Simulation summary

Task: estimate the HSE06 result for the CLi(010) surface (Immm) (slab thickness = 12.0 Å).
Answer: computed min. direct gap 4.117 eV